Calculated properties

[r2SCAN ΔSCF on r2SCAN+rVV10 geometries] dehydrated amorphous SiO2 with strained, exposed Si sites and 1.4 free OH/nm², C atom (bonded to H, O and C) of intact adsorbed benzaldehyde, 0.69 nm⁻² coverage (remark: its lab check passed, but had no case like this; one small patch, and a learned potential made the glass; the surface is metastable, as it has a lower form; at best metastable, as a reacted form is lower; less sure, as electrons probably drifted into a level that the hole pulls down): carbon 1s ionisation energy referred to the adsorbate-free surface's vacuum level after calibration against a single measured line = 293.68 eV